Sr3Au4Al2 in C2/m, Ag atom occupying an Au lattice site (3-fold site), site fraction 1/12
functional: r²SCAN+D3(BJ)+SOC
remark: doubtful: it includes the strain energy of another functional's geometry
substitutional energy: 1.15 eV